Calculated properties

When the (11-20) facet of Eu2H3Br (space group P-3m1) (5.9 Å film) is calculated with r2SCAN meta-GGA (remark: doubtful: it includes the strain energy of another functional's geometry), the surface energy is 0.6 J/m2.
We ran r2SCAN+SOC on the (11-20) facet of Sr3NBi (space group P63/mmc) (10.9 Å film) (remark: doubtful: it includes the strain energy of another functional's geometry) and found that its surface energy is 0.7 J/m2.
We ran HSE06 hybrid DFT on the (100) facet of GaInNSb (space group Pmn21) (11.5 Å film) (remark: doubtful: it includes the strain energy of another functional's geometry) and found that its surface energy is 0.2 J/m2.
When the (001) facet of Au2Y (space group I4/mmm) (8.9 Å film) is calculated with HSE06 hybrid DFT (remark: doubtful: it includes the strain energy of another functional's geometry), the surface energy is 1.4 J/m2.